DFT results

| Crystal | Symmetry | System | Functional | Remark | E_form [eV] |
|---|---|---|---|---|---|
| CaMn2NAs | Cmcm | neutral Mn-on-As antisite, relative to the pure elements, supercell of 30 atoms | SevenNet-l3i5 (machine-learned potential) | doubtful | 1.94 |